Simulation summary

Na2Mg2N in R-3m / r²SCAN / r2SCAN logarithmically averaged phonon energy ħω_log: 18.8 meV / r2SCAN product λ⟨ω²⟩ of EPC constant and mean square phonon frequency: 186 meV²
Ga2Al7As9 in P63cm, (10-10)-oriented surface / r2SCAN+rVV10 / surface energy γ: 0.9 J m-2
Hf2AlN MAX phase / r²SCAN / RMS Fermi velocity vF,rms: 5.85 10⁵ m/s / a-axis plasma energy ħω_p: 4.70 eV / plasma frequency along the b axis: 4.70 eV / plasma frequency ωp along c: 3.50 eV / plasma frequency anisotropy ωp,max/ωp,min: 1.34
ZrGeO4 in I41/amd, (100)-oriented surface / r²SCAN / surface energy γ: 1.0 J m-2
SnP2Se3S3 in R3 / DD-r2SCANH with spin-orbit coupling / calculated bandgap energy: 1.7 eV
zinc-blende GaP / HSE06+D3 / calculated minimum direct energy gap: 3.03 eV / calculated Eg (with SOC): 2.18 eV / density ρ: 4.23 g/cc / energy above the convex hull of competing phases: -406 meV per atom [lab value: smallest direct gap 2.74 eV (gap at the Γ point), band gap 2.27 eV (zincblende, 300 K, indirect), density 4.13 g/cm³ (theoretical density)]
Cu14Zn9Si3 in R3m / r²SCAN / cell volume per atom: 12 Å^3/atom
SrGeN2 in P21/c, gap: HSE06, wavelength: 193, period: 100, width: 30, height: 150 / an index that was given by hand (remark: with an index that was given by hand) / polarization extinction ratio (PER) of the wire grid at 193 nm: 59.5 dB / wire grid polarizer transmission (193 nm): 28 % / film RI at 193 nm: 2.21 / extinction coefficient k of the film at 193 nm: 1.18
SrLaTiMoO6 in Pc / r2SCAN+U / calculated Kane parameter Ep for the transition across the lowest direct bandgap: 0.00 eV / calculated offset of the absorption edge above Eg: 0.50 eV / optical anisotropy Δn (589 nm): 0.016 / refractive index n (λ = 589 nm): 2.76
PbGa2Te4 in I422, (100)-oriented surface / r2SCAN+rVV10 / surface energy γ: 0.3 J m-2
BeB2C2 in Pmmn / r²SCAN / calculated bandgap energy: 0.4 eV
Ba3Al2Ge4 in P31m / r²SCAN / shear modulus μ: 34 GPa / Young's modulus: 82 GPa
Ag3Sn2Ge3As6 in I-43m, temperature: 300 / Boltzmann equation in PET-MAD, on a structure that the potential relaxed and DFT didn't / average phonon linewidth-to-frequency ratio at 300 K from the Boltzmann transport equation with a machine-learned interatomic potential: 9.02 %
Ta3C2H in R3m, (0001)-oriented surface / r²SCAN / surface energy γ: 1.9 J m-2
Y2Ir3Si in R-3m / r2SCAN+rVV10 / shear modulus μ: 79 GPa / Young's modulus: 209 GPa
CuAlOTe in P4/nmm / r²SCAN / E_f: -1.1 eV/atom